First-principles data

* NiRu3 in Imm2: PBEsol+DMFT long-time d-shell moment in the paramagnet (maximum over sites) 0.117 μ_B, largest instantaneous d-shell magnetic moment 1.582 μ_B, effective mass enhancement 1.303
* HgMgCd4Se4Te2 in Pmm2, under 1.5 GPa: PBEsol V/N 29.0 Å^3/atom
* Al3Zn2 in P-3m1: r²SCAN D_calc 4.074 g/cm^3, average distance from each atom to its closest neighbor 2.578 Å, cell length a 4.158 Å, unit cell dimension c 5.761 Å, mean distance between the zinc site and the 8 closest atoms 2.675 Å
* SrMnAlIn2 in P4/mmm: rMS-RPBEl (remark: not the ground state; doubtful) calculated VBM–CBM gap 0.00 eV
* Cu3PdMg4 in P4/mmm: r²SCAN V/N 15.3 Å^3/atom
* C10H10Au2Cl2N2S2 in P-1: r2SCAN+rVV10 V/N 13.1 Å^3/atom
* TaSnTiS6 in P3m1, uniaxial strain ∥ [11-20]: -1%: optB88-vdW calculated VBM–CBM gap 0.00 eV
* CuCsSe in Cmcm: r²SCAN calculated E_g (direct) 1.851 eV
* Hg2Zn2SSe3 in P3m1: PBEsol D_calc 6.723 g/cm^3, average distance from each atom to its closest neighbor 2.456 Å, cell length a 4.103 Å, unit cell dimension c 13.57 Å, mean distance between the zinc site and the 4 closest atoms 2.458 Å
* Bi2ZnCdLa2O2 in P-4m2: PBEsol formation energy per atom -1.68 eV atom⁻¹
* L12 GaFe3: LDA magnetic moment 1.66 μB/atom
* Na2CaGe in Fm-3m: SCAN (remark: doubtful: it includes the strain energy of another functional's geometry) formation energy per atom -0.11 eV atom⁻¹
* Bi2Sn3Se6 in P-31m: MACE-MPA-0 (machine-learned potential) bulk modulus 36 GPa
* CdMgSeTe in R3m: HSE06 formation energy per atom -0.94 eV atom⁻¹
* Pt2K2RbCsTe4 in C2, -1% isotropic strain within the (010) plane: PBEsol energy relative to the unstrained structure 1.420 meV/atom, avg. in-plane stress (+ = tension) -0.678 GPa
* chalcopyrite cadmium tin diarsenide, +0.75% isotropic strain within the (110) plane: PBEsol cell length a 6.115 Å, unit cell dimension c 12.10 Å, D_calc 5.593 g/cm^3, average distance from each atom to its closest neighbor 2.633 Å, shortest Cd–neighbor distance in the first coordination shell 2.640 Å, longest center-to-vertex distance in the Cd coordination polyhedron 2.648 Å [measured: unstrained CdSnAs2 (chalcopyrite, I-42d): a = 6.093, c = 11.936 Å (300 K), density = 5.72 g/cm³]